{"compound": "hexagonal Ag3Al (11-20)", "space_group": "P-6m2, no. 187", "system": "7.2 Å film", "method": "GGA-PBEsol", "E_vac − E_F [eV]": 4.4}
{"compound": "MgPbSnS3", "space_group": "P3m1", "system": "(11-20) surface, 5.9 Å film", "method": "LDA", "ionisation energy [eV]": 4.6}
{"compound": "monoclinic ordered W0.75Mo0.25S1.25Te0.75", "space_group": "Pm, no. 6", "system": "Cl atom occupying a S lattice site (site 4 of 5), 1 in 10", "method": "rVV10", "remark": "doubtful", "cell spin magnetic moment [μ_B]": 0.371, "maximum local spin moment [μ_B]": 0.112}
{"compound": "TiPt2Al", "space_group": "P4/mmm", "method": "GGA-PBEsol", "average volume per atom [Å³/atom]": 15}
{"compound": "Y2AuZn", "space_group": "P4/mmm", "system": "neutral Au-on-Zn antisite, 32-atom cell, from the pure elements", "method": "MS-PBEl", "remark": "doubtful: it includes the strain energy of another functional's geometry", "defect formation energy [eV]": -1.1}
{"compound": "tetragonal RuAl8 (101)", "space_group": "I4/mmm, no. 139", "system": "14.2 Å film", "method": "r²SCAN", "γ_surf [J/m²]": 1.2}
{"compound": "monoclinic SrY2F8 (001)", "space_group": "C2, no. 5", "system": "10.3 Å film", "method": "HSE06", "calculated minimum direct band gap [eV]": 8.553}
{"compound": "trigonal Na3InCl6 (0001)", "system": "12.4 Å film", "method": "r2SCAN+D4", "electron affinity [eV]": 4.2}